Calculated properties

optB88-vdW//rev-vdW-DF2 predicts that the reaction CHCHCHCHC* + O* → CCHCHCHC* + OH* on Ru(0001) (remark: not checked against measurements) has a reaction energy E_rxn, non-interacting separate adsorbates of 0.29 eV. LAK ΔSCF on r²SCAN geometries gives a Zn atom (neighbours O at 1.92, 1.98 and 2.02 Å; H at 1.60 Å; nearest metal In at 2.85 Å; 1.6 Å from the defect) at interstitial H (charge -1; as H on metal; nearest metals Zn at 1.6 Å, In at 2.3 Å, In at 2.5 Å, Zn at 2.8 Å and In at 3.1 Å) in amorphous In-Zn oxide (In:Zn = 1:2) (remark: not checked against measurements; a learned potential made the glass; the structure isn't a minimum in HSE06; usually not the lowest form at this charge; includes a lasting rearrangement of the glass; without the cell's charged background, about 0.2 eV higher per unit of positive charge) a XPS chemical shift ΔEb of the Zn 2p level relative to its mean in the defect-free film of 0.22 eV.